{"formula": "Zr5BSb3", "sg": "P63/mcm", "xc": "r2SCAN", "density [g/cm³]": 7.64, "decomposition energy (negative if stable) [meV atom⁻¹]": -13, "cohesive energy of the solid [eV per atom]": 5.59, "total density of states (TDOS) at E_F [per eV per atom]": 0.31}
{"formula": "scandium digermanide (ScGe2)", "sg": "Cmcm", "case": "(1 5 0)-oriented surface", "xc": "r2SCAN", "γ_surf [J m-2]": 1.11}
{"formula": "zirconium vanadate (ZrV2O7)", "sg": "Pa-3", "xc": "r2SCAN+U", "shear modulus of elasticity [GPa]": 32, "Young modulus [GPa]": 84}
{"formula": "NaCaMnO4", "sg": "Cmcm", "xc": "r2SCAN+U", "density [g/cm³]": 3.18, "decomposition energy (negative if stable) [meV atom⁻¹]": 36}
{"formula": "HgGeS", "sg": "Pmmn", "xc": "r2SCAN+rVV10", "T_vis (daylight, 10 nm thick film) [%]": 15, "−ε′/ε″ (633 nm)": 0.00, "spectral reflectance at 633 nm [%]": 51, "reflectance contrast between polarisations at 633 nm [points]": 10}
{"formula": "CuCrTeO6", "sg": "P21", "xc": "r2SCAN+U", "density [g/cm³]": 5.95, "decomposition energy (negative if stable) [meV atom⁻¹]": 103, "total density of states (TDOS) at E_F [per eV per atom]": 0.02}
{"formula": "Mo3Cr2MnB4", "sg": "Amm2", "xc": "time-dependent r2SCAN", "TDDFT principal electron energy-loss peak position [eV]": 25.7}
{"formula": "L12 MgAg3", "sg": "Pm-3m", "case": "(111) surface", "xc": "r2SCAN", "work function [eV]": 4.29}
{"formula": "Cu2CdSnTe4", "sg": "I-42m", "xc": "r2SCAN+rVV10", "maximum directional lattice thermal conductivity at room temperature from the Boltzmann transport equation with r2SCAN [W/mK]": 5.64}
{"formula": "ZnIn2SnO6", "sg": "R3", "xc": "r2SCAN", "calculated E_g^dir [eV]": 1.96}
{"formula": "Mg2GaSbN4", "sg": "Pc", "xc": "TASK", "calculated direct–fundamental bandgap difference (TASK) [eV]": 0.00}
{"formula": "Y3HgSe2", "sg": "Immm", "xc": "r2SCAN", "density [g/cm³]": 6.81, "decomposition energy (negative if stable) [meV atom⁻¹]": 13, "cohesive energy of the solid [eV per atom]": 4.53, "total density of states (TDOS) at E_F [per eV per atom]": 0.36}
{"formula": "ordered Mg0.5Hg0.5S", "sg": "P-4m2", "xc": "r2SCAN+rVV10", "r2SCAN phonon thermal conductivity in the a direction at room temperature from Boltzmann transport theory [W/mK]": 2.83, "b-axis lattice thermal conductivity at room temperature from the Boltzmann transport equation with r2SCAN [W/mK]": 2.83, "lattice thermal conductivity along the c axis at room temperature (BTE, r2SCAN) [W/mK]": 1.22, "phonon mean free path at 50% cumulative lattice thermal conductivity at room temperature (BTE, r2SCAN) [nm]": 8.4, "average lattice thermal conductivity κ_L at room temperature without isotope scattering (Boltzmann transport equation, r2SCAN) [W/mK]": 2.32, "four-phonon scattering fraction for heat-carrying modes at room temperature from the Boltzmann transport equation with r2SCAN [%]": 32.2}
{"formula": "TaV2C", "sg": "C2/m", "xc": "r2SCAN", "phonon-limited resistivity at room temperature along the most conductive direction (r2SCAN) [μΩ·cm]": 20.61, "resistivity anisotropy ρ_max/ρ_min (r2SCAN)": 3.40, "phonon-limited resistivity at 77 K from the Ziman formula (r2SCAN) [μΩ·cm]": 3.94, "phonon-limited (1/ρ)(dρ/dT) at room temperature from r2SCAN [% per K]": 0.390, "electron mean free time in the Drude model at room temperature [fs]": 10.3, "unscreened plasma frequency ω_p from the r²SCAN functional [eV]": 3.76}
{"formula": "InAs2Te4", "sg": "R-3m", "xc": "Meep, on r2SCAN+rVV10", "193 nm extinction ratio as a wire-grid polarizer [dB]": 11.5, "optical transmission through the wire-grid polarizer (WGP) at 193 nm [%]": 23}
{"formula": "Ti2Co12P7", "sg": "P-6", "case": "(12-31)-oriented surface", "xc": "r2SCAN", "γ_surf [J m-2]": 1.93}
{"formula": "Ti5ON4", "sg": "Immm", "case": "(0 0 1)-oriented surface", "xc": "r2SCAN", "γ_surf [J m-2]": 1.83}
{"formula": "SrRhBi2", "sg": "Cmcm", "case": "(1 1 2)-oriented surface", "xc": "r2SCAN+rVV10", "work function [eV]": 3.58}
{"formula": "LiBa2AlGe2", "sg": "Ibam", "case": "temperature: 300, mass of: Ge, mass: 28.1", "xc": "Boltzmann equation in r2SCAN+rVV10, with Ge's mass set to 28.1", "remark": "without scattering by electrons; metallic, and in good metals electrons carry most of the heat; the lattice part leaves out scattering by electrons, so may be too high", "average lattice thermal conductivity at room temperature (BTE, r2SCAN) with the atomic mass of one element changed [W/mK]": 3.61, "largest principal value of the r2SCAN BTE lattice thermal conductivity tensor at room temperature with the mass of one element artificially altered [W/mK]": 4.39, "lowest directional κ_L at room temperature (r2SCAN, phonon BTE, mass of one element altered) [W/mK]": 2.36, "κ_lat anisotropy ratio (max/min) at room temperature from the r2SCAN phonon BTE with mass substitution on a single element": 1.86, "mean phonon thermal conductivity of the isotopically pure crystal at room temperature from the Boltzmann transport equation in r2SCAN, with the mass of one element altered [W/mK]": 3.66, "lattice thermal conductivity along the a axis at room temperature from the Boltzmann transport equation in r2SCAN with the atomic mass of one element changed [W/mK]": 4.09}
{"formula": "tetragonal barium molybdate", "xc": "B3LYP", "high-frequency dielectric constant": 3.16, "lowest zone-center optical phonon frequency [cm^-1]": 81, "highest optical phonon frequency for q → 0 including the nonanalytic term [cm^-1]": 914}
{"formula": "HfSi2O6", "sg": "P42/mnm", "xc": "r2SCAN", "net magnetic moment μ [μB/atom]": 0.00}
{"formula": "TbNiGa4", "sg": "Cmcm", "xc": "linear response in r2SCAN", "electron-phonon coupling parameter λ_el-ph": 0.46}
{"formula": "Mn2Ir", "sg": "Cmmm", "xc": "r2SCAN", "average volume per atom [Å³ per atom]": 13.8}
{"formula": "K3BAs2", "sg": "C2/c", "xc": "HSE06", "calculated electronic band gap [eV]": 2.03}